Calculated properties

Compound & Case & Method & Remark & Solute binding energy relative to a substitutional site in bulk WSi₂, negative if bound [eV] \\
\hline
Cl on the Si site at the (114)[11̄0] symmetric tilt grain boundary in C11b WSi₂ & substitutional at the most compressed Si site, one solute per 0.82 nm² & DFT (r2SCAN) & not checked against measurements; the solute relaxes over 1 Å off that site & -0.43 \\
sulfur on W sites in the tetragonal WSi₂(110) / N-terminated TiN(111) coincidence interface & solute at the most compressed of the W sites, 0.71 nm² of interface per solute, matching 4:9 surface unit cells, rotated 0.2°, TiN at 1.2% and 0.4% strain & DFT (r2SCAN) & not checked against measurements; an idealized interface, with no sites tried inside the TiN; the solute relaxes over 1 Å off that site & -4.59 \\
As substituting for Si at the coincidence interface of tetragonal WSi₂(110) with Ta-terminated WC-type TaN(0001) & solute at the most compressed of the Si sites, 0.71 nm² of interface per solute, matching 4:9 surface unit cells, rotated 0.2°, TaN at 3.1% and 2.3% strain & DFT (r2SCAN) & not checked against measurements; an idealized interface, with no sites tried inside the TaN & -0.04 \\
C substituting for Si at the coincidence interface of tetragonal WSi2(110) with Si-terminated 3C-SiC(111) & substituting on the most compressed Si site, one solute atom per 0.71 nm², matched at 4:9 surface cells, rotated by 0.2°, SiC strained by -1.7% and -2.5% & DFT (r2SCAN) & not checked against measurements; an idealized interface, with no sites tried inside the SiC; a lower, rearranged form isn't counted & -0.41 \\